compound  symmetry  system  functional  calculated VBM–CBM gap [eV]  lab value
diindium trioxide (In₂O₃)  #12  -1% [001] uniaxial strain  DFT (PBEsol)  0.9  unstrained In2O3 (cubic, Ia-3): band gap 2.8 eV (direct)